1. Bi2WO6 [Aea2]: r2SCAN meta-GGA (remark: doubtful: two programs disagree under PBEsol) shortest bond length from W to its first coordination sphere 1.793 Å
2. NiW3B4 [Cm]: r2SCAN meta-GGA shortest bond length from W to its first coordination sphere 2.269 Å, d_max from W to its first coordination shell 2.403 Å
3. tungsten triselenide [Pm-3m], +0.8% biaxial strain parallel to (001): r2SCAN meta-GGA (remark: doubtful: the k-mesh, or the interpolation on it, may be too coarse) shortest bond length from W to its first coordination sphere 2.447 Å, strain component in the direction normal to (001) -0.517 %